{"formula": "Li4Mg3Cd", "sg": "R-3m", "case": "Au substituting for Mg (14-fold site), 16.7% Au", "xc": "LDA", "cell parameter a [Å]": 4.577, "cell length c [Å]": 22.54, "avg. dopant–NN distance (14 neighbors) [Å]": 2.938, "per-atom volume change ΔV/V0 [%]": -4.960}
{"formula": "ordered MgSe0.75Te0.25", "sg": "Cm, monoclinic", "xc": "GGA-PBEsol", "cell parameter a [Å]": 14.21, "b lattice parameter [Å]": 4.289, "cell length c [Å]": 7.417, "density ρ [g/cm³]": 3.447, "average nearest-neighbor distance ⟨dNN⟩ [Å]": 2.592, "conventional unit cell angle β [°]": 100.2}